First-principles data

* Si(111), with one OH on each top Si atom, ordered monolayer of the silanetriol C8H20O3Si (O-H* + R-Si(OH)3 → O-Si(OH)2R* + H2O, R = octyl), coverage 3.91 molecules nm⁻², 2 per surface cell: rev-vdW-DF2 (remark: the silanes aren't cross-linked) number of gauche torsions along the tails, Ng 1 per cell, number of adsorbate–surface bonds averaged over the molecules 1 per molecule, average Si–O bond length (molecule–surface) 1.67 Å